DFT results

compound  space group  system  measured  theory  result
monoclinic TiCaGeO5  C2/c, No. 15  Bi on the Ge site (Bi_Ge), 1 of 4 replaced  -  HSE06  calculated largest energy gap near the Fermi level 1.502 eV; calculated highest occupied to lowest unoccupied eigenvalue gap 1.417 eV; total spin magnetic moment of the cell 1 μB; maximum site-projected spin moment 0.310 μB
MoNbS3Se  -  freestanding sheet  -  PBEsol  calculated largest energy gap near the Fermi level 1.327 eV; calculated highest occupied to lowest unoccupied eigenvalue gap 0.000 eV
tetragonal FeSr2O3F  I4mm, No. 107  Ru on the Fe site (Ru_Fe), 1 of 4 replaced  -  GW (G₀W₀@r2SCAN)  calculated largest energy gap near the Fermi level 1.785 eV; calculated highest occupied to lowest unoccupied eigenvalue gap 1.785 eV
tetragonal Cs2TeCl4Br2  I4/mmm, No. 139  -  -  HSE06  calculated largest energy gap near the Fermi level 2.922 eV; calculated highest occupied to lowest unoccupied eigenvalue gap 2.922 eV
trigonal TlGeSbBr6  P312, No. 149  neutral Li at an interstitial site (Li_i), 27-atom host supercell  -  HSE06  calculated largest energy gap near the Fermi level 2.135 eV; calculated highest occupied to lowest unoccupied eigenvalue gap 0.000 eV; total spin magnetic moment of the cell 1 μB; maximum site-projected spin moment 0.154 μB
2H-CuScO2  P63/mmc, No. 194  Ir on the Cu site (Ir_Cu), 1 of 8 replaced  undoped CuScO2 (phase not stated): optical gap = 3.3 eV  r2SCAN  calculated largest energy gap near the Fermi level 1.138 eV; calculated highest occupied to lowest unoccupied eigenvalue gap 0.433 eV
Zn3S2Se  P-4m2  -  -  HSE06  calculated largest energy gap near the Fermi level 2.782 eV; calculated highest occupied to lowest unoccupied eigenvalue gap 2.782 eV
CsBeCuS2  Cmme  Mg substituting for Be, 1 in 8  -  MS0  calculated largest energy gap near the Fermi level 2.019 eV; calculated highest occupied to lowest unoccupied eigenvalue gap 2.019 eV